Computed values

## Re<sub>2</sub>(CO)<sub>10</sub> in the solid state, molecular crystal, space group C2/c, 2 formula units per primitive cell
PBE0-D4//rev-vdW-DF2 results
remark: the same calculation in rev-vdW-DF2 missed its lab check on differences between like compounds; melting and decomposition are ignored; this method overstates metal-organics' vapor pressures, on average over tenfold
base-10 logarithm of the vapor pressure in Pa at -25 °C: -3.6
base-10 logarithm of the vapor pressure in Pa at 25 °C: -0.2
base-10 logarithm of the vapor pressure in Pa at 75 °C: 2.3
equilibrium sublimation temperature at p = 1 Torr: 345 K

## solid Zr2(C8H13O3)2(OiPr)6 (C8H13O3 has SMILES CC([O-])=CC(=O)OC(C)(C)C), molecular crystal, space group P-1, 2 formula units per primitive cell
r²SCAN+rVV10//rev-vdW-DF2 results
remark: the same calculation in rev-vdW-DF2 missed its lab check on differences between like compounds; melting and decomposition are ignored; a very soft mode may overstate the entropy and pressure
base-10 logarithm of the vapor pressure in Pa at 25 °C: -10.1
base-10 logarithm of the vapor pressure in Pa at 125 °C: -1.8
base-10 logarithm of the vapor pressure in Pa at 175 °C: 0.9
base-10 logarithm of the vapor pressure in Pa at 225 °C: 3.0
equilibrium sublimation temperature at p = 1 Torr: 476 K

## solid Ti(C4H9Se)2(C5H5)2 (C4H9Se has SMILES CC(C)(C)[Se-]), molecular crystal, space group C2/c, 2 formula units per primitive cell, an ordered model of a disordered crystal
PBE0-D4//rev-vdW-DF2 results
remark: the same calculation in rev-vdW-DF2 missed its lab check on differences between like compounds; melting and decomposition are ignored; this method overstates metal-organics' vapor pressures, on average over tenfold
base-10 logarithm of the vapor pressure in Pa at 25 °C: -3.3
base-10 logarithm of the vapor pressure in Pa at 200 °C: 3.5
base-10 logarithm of the vapor pressure in Pa at 250 °C: 4.6
base-10 logarithm of the vapor pressure in Pa at 300 °C: 5.5
equilibrium sublimation temperature at p = 1 Torr: 421 K

## solid Al2(OtBu)6, molecular crystal, space group P-1, 1 formula unit per primitive cell, hypothetical packing copied from the In analogue, an ordered model of a disordered crystal
r²SCAN-D4//rev-vdW-DF2 results
remark: the same calculation in rev-vdW-DF2 missed its lab check on differences between like compounds; melting and decomposition are ignored; this method overstates metal-organics' vapor pressures, on average over tenfold
base-10 logarithm of the vapor pressure in Pa at 25 °C: -1.1
base-10 logarithm of the vapor pressure in Pa at 100 °C: 2.8
base-10 logarithm of the vapor pressure in Pa at 150 °C: 4.7
base-10 logarithm of the vapor pressure in Pa at 200 °C: 6.1
equilibrium sublimation temperature at p = 1 Torr: 357 K

## solid Ta2(OiPr)8(OMe)2, molecular crystal, space group P-1, 1 formula unit per primitive cell
rev-vdW-DF2 results
remark: this method missed its lab check on differences between like compounds; melting and decomposition are ignored; this method overstates metal-organics' vapor pressures, on average over tenfold; a very soft mode may overstate the entropy and pressure; this functional's sublimation energies depend on the pseudopotentials
base-10 logarithm of the vapor pressure in Pa at 25 °C: -5.2
base-10 logarithm of the vapor pressure in Pa at 100 °C: 0.0
base-10 logarithm of the vapor pressure in Pa at 150 °C: 2.4
base-10 logarithm of the vapor pressure in Pa at 200 °C: 4.3
equilibrium sublimation temperature at p = 1 Torr: 417 K

## solid Sn(C4H10Se)2Cl4 (C4H10Se has SMILES CC[Se]CC), molecular crystal, space group P21/c, 2 formula units per primitive cell
r²SCAN+rVV10//rev-vdW-DF2 results
remark: the same calculation in rev-vdW-DF2 missed its lab check on differences between like compounds; melting and decomposition are ignored
base-10 logarithm of the vapor pressure in Pa at 25 °C: -8.8
base-10 logarithm of the vapor pressure in Pa at 175 °C: 0.4
base-10 logarithm of the vapor pressure in Pa at 225 °C: 2.2
base-10 logarithm of the vapor pressure in Pa at 275 °C: 3.7
equilibrium sublimation temperature at p = 1 Torr: 495 K

## solid Zn(tmeda)Cl2, molecular crystal, space group P21/c, 4 formula units per primitive cell
r²SCAN-D4//rev-vdW-DF2 results
remark: the same calculation in rev-vdW-DF2 missed its lab check on differences between like compounds; melting and decomposition are ignored; this method overstates metal-organics' vapor pressures, on average over tenfold
base-10 logarithm of the vapor pressure in Pa at 25 °C: -4.5
base-10 logarithm of the vapor pressure in Pa at 150 °C: 1.4
base-10 logarithm of the vapor pressure in Pa at 200 °C: 2.9
base-10 logarithm of the vapor pressure in Pa at 250 °C: 4.0
equilibrium sublimation temperature at p = 1 Torr: 447 K

## solid Al(NMe3)H3, molecular crystal, space group R3m, 1 formula unit per primitive cell, hypothetical packing copied from the Ga analogue
r²SCAN-D4//rev-vdW-DF2 results
remark: the same calculation in rev-vdW-DF2 missed its lab check on differences between like compounds; melting and decomposition are ignored; this method overstates metal-organics' vapor pressures, on average over tenfold; the crystal has an imaginary mode
base-10 logarithm of the vapor pressure in Pa at 0 °C: 1.0
base-10 logarithm of the vapor pressure in Pa at 25 °C: 2.0
base-10 logarithm of the vapor pressure in Pa at 50 °C: 2.8
base-10 logarithm of the vapor pressure in Pa at 100 °C: 4.2
equilibrium sublimation temperature at p = 1 Torr: 302 K

## solid Cu(C8H14NO)2 (C8H14NO has SMILES CC([O-])=CC(C)=NC(C)C), molecular crystal, space group C2/c, 2 formula units per primitive cell
PBE0-D4//rev-vdW-DF2 results
remark: the same calculation in rev-vdW-DF2 missed its lab check on differences between like compounds; melting and decomposition are ignored; this method overstates metal-organics' vapor pressures, on average over tenfold
base-10 logarithm of the vapor pressure in Pa at 25 °C: -1.4
base-10 logarithm of the vapor pressure in Pa at 100 °C: 2.3
base-10 logarithm of the vapor pressure in Pa at 150 °C: 4.0
base-10 logarithm of the vapor pressure in Pa at 200 °C: 5.4
equilibrium sublimation temperature at p = 1 Torr: 369 K

## solid CCl3F3Si (SMILES FC(F)(F)[Si](Cl)(Cl)Cl), molecular crystal, space group C2/m, 2 formula units per primitive cell
r²SCAN+rVV10//rev-vdW-DF2 results
remark: the same calculation in rev-vdW-DF2 missed its lab check on differences between like compounds; melting and decomposition are ignored
base-10 logarithm of the vapor pressure in Pa at -125 °C: -3.2
base-10 logarithm of the vapor pressure in Pa at -75 °C: 1.2
base-10 logarithm of the vapor pressure in Pa at -25 °C: 3.7
base-10 logarithm of the vapor pressure in Pa at 25 °C: 5.4
equilibrium sublimation temperature at p = 1 Torr: 214 K

## solid W(C4H6F3O)4O (C4H6F3O has SMILES CC(C)([O-])C(F)(F)F), molecular crystal, space group C2/c, 2 formula units per primitive cell
r²SCAN+rVV10//rev-vdW-DF2 results
remark: the same calculation in rev-vdW-DF2 missed its lab check on differences between like compounds; melting and decomposition are ignored; a very soft mode may overstate the entropy and pressure
base-10 logarithm of the vapor pressure in Pa at 25 °C: -7.0
base-10 logarithm of the vapor pressure in Pa at 100 °C: -2.1
base-10 logarithm of the vapor pressure in Pa at 150 °C: 0.1
base-10 logarithm of the vapor pressure in Pa at 200 °C: 1.9
equilibrium sublimation temperature at p = 1 Torr: 479 K

## solid Al2(C5H12N2)(Me)4, molecular crystal, space group P2/c, 2 formula units per primitive cell
r²SCAN-D4//rev-vdW-DF2 results
remark: the same calculation in rev-vdW-DF2 missed its lab check on differences between like compounds; melting and decomposition are ignored; this method overstates metal-organics' vapor pressures, on average over tenfold
base-10 logarithm of the vapor pressure in Pa at 25 °C: -0.5
base-10 logarithm of the vapor pressure in Pa at 50 °C: 0.8
base-10 logarithm of the vapor pressure in Pa at 100 °C: 2.9
base-10 logarithm of the vapor pressure in Pa at 150 °C: 4.4
equilibrium sublimation temperature at p = 1 Torr: 353 K

## CdCl<sub>2</sub> in the solid state, layered structure, space group R-3m, 1 formula unit per primitive cell
r²SCAN-D4//rev-vdW-DF2 results
remark: the same calculation in rev-vdW-DF2 missed its lab check on differences between like compounds; melting and decomposition are ignored
base-10 logarithm of the vapor pressure in Pa at 25 °C: -17.9
base-10 logarithm of the vapor pressure in Pa at 400 °C: -0.4
base-10 logarithm of the vapor pressure in Pa at 450 °C: 0.5
base-10 logarithm of the vapor pressure in Pa at 500 °C: 1.4
equilibrium sublimation temperature at p = 1 Torr: 827 K

## solid Zn(tBu)2, molecular crystal, space group Pnma, 4 formula units per primitive cell
rev-vdW-DF2 results
remark: this method missed its lab check on differences between like compounds; melting and decomposition are ignored; this method overstates metal-organics' vapor pressures, on average over tenfold; a very soft mode may overstate the entropy and pressure; this functional's sublimation energies depend on the pseudopotentials
base-10 logarithm of the vapor pressure in Pa at -25 °C: 0.1
base-10 logarithm of the vapor pressure in Pa at 25 °C: 2.7
base-10 logarithm of the vapor pressure in Pa at 75 °C: 4.4
equilibrium sublimation temperature at p = 1 Torr: 286 K

## solid In2(C6H12NO)2(Me)4 (C6H12NO has SMILES CC([O-])=NC(C)(C)C), molecular crystal, space group P-1, hypothetical packing copied from the Al analogue
rev-vdW-DF2 results
remark: this method missed its lab check on differences between like compounds; melting and decomposition are ignored; this method overstates metal-organics' vapor pressures, on average over tenfold; this functional's sublimation energies depend on the pseudopotentials
base-10 logarithm of the vapor pressure in Pa at 25 °C: -0.3
base-10 logarithm of the vapor pressure in Pa at 75 °C: 2.1
base-10 logarithm of the vapor pressure in Pa at 125 °C: 3.9
equilibrium sublimation temperature at p = 1 Torr: 348 K

## SbF<sub>3</sub> in the solid state, molecular crystal, space group Ama2, 2 formula units per primitive cell
rev-vdW-DF2 results
remark: this method missed its lab check on differences between like compounds; melting and decomposition are ignored; the crystal's bond lengths may be wrong, to judge by measurements; this functional's sublimation energies depend on the pseudopotentials
base-10 logarithm of the vapor pressure in Pa at 25 °C: -4.8
base-10 logarithm of the vapor pressure in Pa at 150 °C: 0.8
base-10 logarithm of the vapor pressure in Pa at 200 °C: 2.2
base-10 logarithm of the vapor pressure in Pa at 250 °C: 3.3
equilibrium sublimation temperature at p = 1 Torr: 470 K

## solid Zr(C5H5)2Cl2, molecular crystal, space group P-1, 4 formula units per primitive cell
r²SCAN+rVV10//rev-vdW-DF2 results
remark: the same calculation in rev-vdW-DF2 missed its lab check on differences between like compounds; melting and decomposition are ignored
base-10 logarithm of the vapor pressure in Pa at 25 °C: -3.7
base-10 logarithm of the vapor pressure in Pa at 100 °C: 0.2
base-10 logarithm of the vapor pressure in Pa at 150 °C: 2.0
base-10 logarithm of the vapor pressure in Pa at 200 °C: 3.4
equilibrium sublimation temperature at p = 1 Torr: 427 K

## solid Zr2(thd)2(OiPr)6, molecular crystal, space group P-1, 1 formula unit per primitive cell, an ordered model of a disordered crystal
rev-vdW-DF2 results
remark: this method missed its lab check on differences between like compounds; melting and decomposition are ignored; this method overstates metal-organics' vapor pressures, on average over tenfold; a very soft mode may overstate the entropy and pressure; this functional's sublimation energies depend on the pseudopotentials
base-10 logarithm of the vapor pressure in Pa at 25 °C: -10.7
base-10 logarithm of the vapor pressure in Pa at 150 °C: -0.8
base-10 logarithm of the vapor pressure in Pa at 200 °C: 1.7
base-10 logarithm of the vapor pressure in Pa at 250 °C: 3.7
equilibrium sublimation temperature at p = 1 Torr: 483 K

## solid Ga(C7H9N)Cl3 (C7H9N has SMILES Cc1cncc(C)c1), molecular crystal, space group P-1, 2 formula units per primitive cell
r²SCAN+rVV10//rev-vdW-DF2 results
remark: the same calculation in rev-vdW-DF2 missed its lab check on differences between like compounds; melting and decomposition are ignored; a very soft mode may overstate the entropy and pressure
base-10 logarithm of the vapor pressure in Pa at 25 °C: -4.2
base-10 logarithm of the vapor pressure in Pa at 100 °C: 0.0
base-10 logarithm of the vapor pressure in Pa at 150 °C: 2.0
base-10 logarithm of the vapor pressure in Pa at 200 °C: 3.5
equilibrium sublimation temperature at p = 1 Torr: 428 K

## SnCl<sub>2</sub> in the solid state, chain structure, space group Pnma, 4 formula units per primitive cell
r²SCAN-D4//rev-vdW-DF2 results
remark: the same calculation in rev-vdW-DF2 missed its lab check on differences between like compounds; melting and decomposition are ignored; the crystal's vibrations may need more k-points
base-10 logarithm of the vapor pressure in Pa at 25 °C: -7.1
base-10 logarithm of the vapor pressure in Pa at 250 °C: 2.2
base-10 logarithm of the vapor pressure in Pa at 300 °C: 3.3
base-10 logarithm of the vapor pressure in Pa at 350 °C: 4.2
equilibrium sublimation temperature at p = 1 Torr: 520 K

## solid Hf(C7H7)(C5H5) (C7H7 has SMILES C1=CC=C[CH-]C=C1), molecular crystal, space group Pnma, 4 formula units per primitive cell, hypothetical packing copied from the Zr analogue
r²SCAN-D4//rev-vdW-DF2 results
remark: the same calculation in rev-vdW-DF2 missed its lab check on differences between like compounds; melting and decomposition are ignored; this method overstates metal-organics' vapor pressures, on average over tenfold; a very soft mode may overstate the entropy and pressure
base-10 logarithm of the vapor pressure in Pa at 25 °C: -0.7
base-10 logarithm of the vapor pressure in Pa at 100 °C: 2.4
base-10 logarithm of the vapor pressure in Pa at 150 °C: 3.9
base-10 logarithm of the vapor pressure in Pa at 200 °C: 5.0
equilibrium sublimation temperature at p = 1 Torr: 364 K

## solid Rh(hfac)(C2H4)2, molecular crystal, space group Pnma, 4 formula units per primitive cell
PBE0-D4//rev-vdW-DF2 results
remark: the same calculation in rev-vdW-DF2 missed its lab check on differences between like compounds; melting and decomposition are ignored; this method overstates metal-organics' vapor pressures, on average over tenfold
base-10 logarithm of the vapor pressure in Pa at -25 °C: 0.5
base-10 logarithm of the vapor pressure in Pa at 25 °C: 3.2
base-10 logarithm of the vapor pressure in Pa at 75 °C: 5.1
equilibrium sublimation temperature at p = 1 Torr: 276 K

## solid In(C7H14NOS)3 (C7H14NOS has SMILES CC(C)N(C(=O)[S-])C(C)C), molecular crystal, space group P-1, 2 formula units per primitive cell
r²SCAN-D4//rev-vdW-DF2 results
remark: the same calculation in rev-vdW-DF2 missed its lab check on differences between like compounds; melting and decomposition are ignored; this method overstates metal-organics' vapor pressures, on average over tenfold; a very soft mode may overstate the entropy and pressure
base-10 logarithm of the vapor pressure in Pa at 25 °C: -7.2
base-10 logarithm of the vapor pressure in Pa at 200 °C: 3.4
base-10 logarithm of the vapor pressure in Pa at 250 °C: 5.1
base-10 logarithm of the vapor pressure in Pa at 300 °C: 6.5
equilibrium sublimation temperature at p = 1 Torr: 442 K

## solid Hf(C13H14)(OMe)(Me) (C13H14 has SMILES CC(C)(c1ccc[cH-]1)c1ccc[cH-]1), molecular crystal, space group P21/c, 4 formula units per primitive cell, hypothetical packing copied from the Zr analogue
r²SCAN+rVV10//rev-vdW-DF2 results
remark: the same calculation in rev-vdW-DF2 missed its lab check on differences between like compounds; melting and decomposition are ignored
base-10 logarithm of the vapor pressure in Pa at 25 °C: -3.1
base-10 logarithm of the vapor pressure in Pa at 75 °C: -0.2
base-10 logarithm of the vapor pressure in Pa at 125 °C: 1.9
base-10 logarithm of the vapor pressure in Pa at 175 °C: 3.5
equilibrium sublimation temperature at p = 1 Torr: 405 K

## solid CH3NOSi (SMILES O=C=N[SiH3]), molecular crystal, space group Pnma, 4 formula units per primitive cell
rev-vdW-DF2 results
remark: this method missed its lab check on differences between like compounds; melting and decomposition are ignored; a very soft mode may overstate the entropy and pressure; this functional's sublimation energies depend on the pseudopotentials
base-10 logarithm of the vapor pressure in Pa at -150 °C: -3.8
base-10 logarithm of the vapor pressure in Pa at -100 °C: 1.6
base-10 logarithm of the vapor pressure in Pa at -50 °C: 4.5
base-10 logarithm of the vapor pressure in Pa at 25 °C: 7.0
equilibrium sublimation temperature at p = 1 Torr: 180 K

## solid Ti(C8H11)Br3 (C8H11 has SMILES Cc1cc[c-](C)c1C), molecular crystal, space group P-1, 2 formula units per primitive cell
PBE0-D4//rev-vdW-DF2 results
remark: the same calculation in rev-vdW-DF2 missed its lab check on differences between like compounds; melting and decomposition are ignored; this method overstates metal-organics' vapor pressures, on average over tenfold
base-10 logarithm of the vapor pressure in Pa at 25 °C: -0.6
base-10 logarithm of the vapor pressure in Pa at 75 °C: 1.8
base-10 logarithm of the vapor pressure in Pa at 125 °C: 3.5
base-10 logarithm of the vapor pressure in Pa at 175 °C: 4.8
equilibrium sublimation temperature at p = 1 Torr: 357 K

## solid C2H4Cl6Ge2 (SMILES [Cl][Ge]([Cl])([Cl])[CH2][CH2][Ge]([Cl])([Cl])[Cl]), molecular crystal, space group P21/c, 2 formula units per primitive cell, hypothetical packing copied from the Si analogue
r²SCAN-D4//rev-vdW-DF2 results
remark: the same calculation in rev-vdW-DF2 missed its lab check on differences between like compounds; melting and decomposition are ignored
base-10 logarithm of the vapor pressure in Pa at 0 °C: 1.0
base-10 logarithm of the vapor pressure in Pa at 25 °C: 2.2
base-10 logarithm of the vapor pressure in Pa at 50 °C: 3.3
base-10 logarithm of the vapor pressure in Pa at 100 °C: 4.9
equilibrium sublimation temperature at p = 1 Torr: 296 K

## GeF<sub>4</sub> in the solid state, molecular crystal, space group I-43m, 1 formula unit per primitive cell
r²SCAN-D4//rev-vdW-DF2 results
remark: the same calculation in rev-vdW-DF2 missed its lab check on differences between like compounds; melting and decomposition are ignored
base-10 logarithm of the vapor pressure in Pa at -175 °C: -11.8
base-10 logarithm of the vapor pressure in Pa at -125 °C: -3.3
base-10 logarithm of the vapor pressure in Pa at -75 °C: 0.9
base-10 logarithm of the vapor pressure in Pa at 25 °C: 4.9
equilibrium sublimation temperature at p = 1 Torr: 221 K

## solid La2(C4H14NSi2)6 (C4H14NSi2 has SMILES C[SiH](C)[N-][SiH](C)C), molecular crystal, space group P-1, 2 formula units per primitive cell
PBE0-D4//rev-vdW-DF2 results
remark: the same calculation in rev-vdW-DF2 missed its lab check on differences between like compounds; melting and decomposition are ignored; this method overstates metal-organics' vapor pressures, on average over tenfold
base-10 logarithm of the vapor pressure in Pa at 25 °C: -6.1
base-10 logarithm of the vapor pressure in Pa at 125 °C: 1.1
base-10 logarithm of the vapor pressure in Pa at 175 °C: 3.5
base-10 logarithm of the vapor pressure in Pa at 225 °C: 5.3
equilibrium sublimation temperature at p = 1 Torr: 419 K

## solid Zn(C8H14NO2)2 (C8H14NO2 has SMILES CCCN=C(C)C=C([O-])OC), molecular crystal, space group P-1, 2 formula units per primitive cell
r²SCAN-D4//rev-vdW-DF2 results
remark: the same calculation in rev-vdW-DF2 missed its lab check on differences between like compounds; melting and decomposition are ignored; this method overstates metal-organics' vapor pressures, on average over tenfold
base-10 logarithm of the vapor pressure in Pa at 25 °C: -3.8
base-10 logarithm of the vapor pressure in Pa at 125 °C: 2.0
base-10 logarithm of the vapor pressure in Pa at 175 °C: 3.9
base-10 logarithm of the vapor pressure in Pa at 225 °C: 5.4
equilibrium sublimation temperature at p = 1 Torr: 402 K

## solid Ga2(C7H13N2)2(Me)4 (C7H13N2 has SMILES CC(C)[N-]C1=NCCC1), molecular crystal, space group P21/c, 2 formula units per primitive cell, hypothetical packing copied from the Al analogue
r²SCAN+rVV10//rev-vdW-DF2 results
remark: the same calculation in rev-vdW-DF2 missed its lab check on differences between like compounds; melting and decomposition are ignored
base-10 logarithm of the vapor pressure in Pa at 25 °C: -2.5
base-10 logarithm of the vapor pressure in Pa at 75 °C: 0.5
base-10 logarithm of the vapor pressure in Pa at 125 °C: 2.8
equilibrium sublimation temperature at p = 1 Torr: 382 K

## solid Ru3(CO)12, molecular crystal, space group P21/c, 4 formula units per primitive cell
rev-vdW-DF2 results
remark: this method missed its lab check on differences between like compounds; melting and decomposition are ignored; this method overstates metal-organics' vapor pressures, on average over tenfold; this functional's sublimation energies depend on the pseudopotentials
base-10 logarithm of the vapor pressure in Pa at 0 °C: -0.9
base-10 logarithm of the vapor pressure in Pa at 25 °C: 0.8
base-10 logarithm of the vapor pressure in Pa at 50 °C: 2.2
base-10 logarithm of the vapor pressure in Pa at 100 °C: 4.5
equilibrium sublimation temperature at p = 1 Torr: 321 K